{"compound": "Si(100)-(2×1), with one Cl on each dimer atom", "system": "etch step (*Si)2(*SiCl)CCl + HCl(g) → (*Si)2CHCl + *SiCl2 (HCl breaking the C-Si dimer bond; C in place of the reacting Si atom), 1.18 nm² cell", "method": "r2SCAN+rVV10", "C-H distance at the transition state (a bond that the reaction forms) [Å]": 1.83, "Si-Cl distance at the transition state (a bond that the reaction forms) [Å]": 2.97, "hydrogen–chlorine separation in the transition state for the bond that breaks [Å]": 1.36, "carbon–silicon separation in the transition state for the bond that breaks [Å]": 3.18}